Calculations on Mg_i in amorphous Ru50Ti50 (relaxation started from the biggest holes in the network, averaged over sites) with PBEsol on r²SCAN geometries (remark: not checked against measurements; a learned potential made the glass) yield a formation energy in the Mg-rich limit (bulk Mg reference) of 0.70 eV and a solution energy at the saddle point of the lowest-barrier hop, relative to bulk Mg of 1.44 eV.

Calculations on a Ga vacancy near the interface of Al2SiO5 on GaN(0001) (6.1 Å into the GaN from interface 1, the Ga face, (0001), of GaN against Al2SiO5, at a site bonded to 4 N) with hybrid DFT (HSE06) (remark: one site in one model) yield a spin-only total magnetic moment of the supercell, charge state 0 of 3 μB, a minimum N–N distance across the vacancy (q = 0) of 3.46 angstrom and a largest Hirshfeld-projected spin on any one atom, an N atom, charge state 0 of 0.73 μB.